1. YSc3O8 (Cm): HSE06 hybrid DFT mean Sc-site bond distance (CN = 7) 2.190 angstrom
2. C3 N6 Sc2 (C2/m): r2SCAN meta-GGA mean Sc-site bond distance (CN = 7) 2.290 angstrom